First-principles data

| Compound | Space group | System | Method | Remark | Result | experimental value |
|---|---|---|---|---|---|---|
| thortveitite-type yttrium disilicate | - | (20-1) surface | DFT-r2SCAN | - | surface energy γ 1.24 J/m^2 | - |
| trigonal Ca2BeAl2Si3 | P3m1, trigonal | - | DFT-r2SCAN | - | B0 65 GPa | - |
| tetragonal Na2CaMn2V2SiO12 | I4_1/acd, tetragonal | - | DFT-HSE06 | - | calculated smallest direct band-gap energy Eg,dir 2.71 eV | - |
| trigonal RbK2PrV2O8 | P-3m1, trigonal | - | DFT-r2SCAN | 4f levels left out | calculated E_gap 3.82 eV | - |
| tetragonal Ga2GeS | I-42d, tetragonal | - | DFT-r2SCAN | - | calculated density 4.59 g/cm3; formation energy with respect to competing phases 9 meV atom⁻¹; cohesive energy Ec 3.50 eV atom⁻¹ | - |
| cubic Pd3Zn | Pm-3m, cubic | carbon interstitial | DFT-r2SCAN | - | C–host binding energy for a single guest atom -0.78 eV; V(host + one C atom) − V(host) 10.1 Å^3; net spin moment change of the simulation cell after inserting one carbon atom 0.00 μB | - |
| Ca4Sb3 | I-43d | - | DFT-r2SCAN | - | net magnetic moment μ 0.00 μB per atom | - |
| hexagonal Na3Al2H6F3 | P6_3/m, hexagonal | - | DFT-HSE06 | - | calculated E_gap 5.16 eV | - |
| monoclinic Pa2SnO6 | C2/c, monoclinic | - | DFT-r2SCAN | - | area-weighted mean surface energy from the Wulff construction 0.43 J/m^2; percentage of total facet area from the dominant form in the equilibrium morphology 64 %; flatness of the crystal's equilibrium form 4.14; elongation of the crystal's equilibrium form 1.01; sphericity of the Wulff shape 0.67; nanoparticle formation energy (size 5 nm) -3.180 eV atom⁻¹ | - |
| cubic Sc2V2O7 | Fd-3m, cubic | - | DFT-r2SCAN | - | B0 223 GPa | - |
| tetragonal BiNiO4 | I4_1md, tetragonal | - | DFT-r2SCAN | - | V/N 11.6 Å^3/atom | - |
| orthorhombic CaAlBO4 | Pnma, orthorhombic | - | PBE0 | - | heat of formation -3.00 eV atom⁻¹ | - |
| Ca3C18F2 | P-62m | - | r2SCAN+rVV10 | - | heat of formation -0.55 eV atom⁻¹ | - |
| CdZn3S4 | Pmn21 | (110) surface | r2SCAN+rVV10 | - | surface energy γ 0.61 J/m^2 | - |
| CsGaCl4 | Pnma | - | r2SCAN+rVV10 | - | calculated density 3.04 g/cm3; formation energy with respect to competing phases -73 meV atom⁻¹; cohesive energy Ec 3.36 eV atom⁻¹ | - |
| wolframite-type nickel molybdate | - | - | DFT-HSE06 | - | V/N 10.6 Å^3/atom | - |
| tetragonal SrCu9Si4 | I4/mcm, tetragonal | (103) surface | DFT-r2SCAN | - | surface energy γ 1.48 J/m^2 | - |
| monoclinic Bi3CuO6 | P2/m, monoclinic | - | r2SCANh | - | calculated smallest direct band-gap energy Eg,dir 1.43 eV; calculated density 9.00 g/cm3; formation energy with respect to competing phases 88 meV atom⁻¹ | - |
| orthorhombic Fe23B6 | Cmmm, orthorhombic | - | DFT-r2SCAN | - | calculated density 7.54 g/cm3; formation energy with respect to competing phases 34 meV atom⁻¹; cohesive energy Ec 5.10 eV atom⁻¹; density of states at the Fermi level 0.59 per eV per atom | Fe23B6 (Fm-3m): density 7.38 g/cm³ (theoretical density) |
| Mn3Nb8O16 | P-1 | - | DFT-r2SCAN | - | shear modulus G 56 GPa; elastic modulus 147 GPa | - |
| monoclinic SrTaF7 | P2_1/m, monoclinic | (010) surface | DFT-r2SCAN | - | surface energy γ 0.31 J/m^2 | - |
| CaGdPt2 | P4/mmm | (103) surface | DFT-r2SCAN | - | surface energy γ 1.11 J/m^2 | - |
| monoclinic HgTi3S4 | P2, monoclinic | - | DFT-r2SCAN | - | site magnetic moment (max.) 0.87 μB; μ_0M_s 0.02 T; spin polarization ratio at the Fermi energy (absolute value) 4 % | - |
| orthorhombic Na2Pd2Sb | Cmce, orthorhombic | - | r2SCAN+rVV10 | - | B0 43 GPa | - |
| triclinic Na11CuSi12O12N12 | P1, triclinic | - | derived from HSE06, and from the study of self-trapping (r2SCAN+rVV10, with the carrier's self-interaction removed), with any spin-orbit correction | - | calculated bandgap with any SOC correction, minus the depth of the hole polaron level 1.92 eV | - |
| triclinic Sr10PbBi4HfO24 | P-1, triclinic | - | DFT-r2SCAN | - | net magnetic moment μ 0.00 μB per atom | - |
| tetragonal Co3Ni2Al3 | P4/mmm, tetragonal | elements: metals | DFT-r2SCAN | - | lowest energy change on exchanging the positions of two dissimilar atoms -0.09 eV | - |
| monoclinic germanium dioxide | P2/m, monoclinic | - | r2SCAN, with faces that a learned potential relaxed and DFT didn't | - | nanoparticle formation energy ΔEf at a size of 5 nm, using slab models relaxed only with a machine-learned interatomic potential -1.676 eV atom⁻¹ | - |
| orthorhombic Mg5Zn4O9 | Cmc2_1, orthorhombic | - | DFT-HSE06 | - | calculated E_gap 3.86 eV | - |
| monoclinic InSbS4 | P2/m, monoclinic | - | DD-r2SCANH with spin-orbit coupling | - | DD-r2SCANH minimum direct gap minus fundamental gap 0.38 eV | - |
| monoclinic Ca3Pr4C2Br10 | C2/m, monoclinic | - | r2SCAN+rVV10 | - | calculated density 4.45 g/cm3; formation energy with respect to competing phases 148 meV atom⁻¹ | - |
| tetragonal yttrium monoxide | P4/nmm, tetragonal | - | r2SCAN+rVV10 | - | B0 64 GPa | - |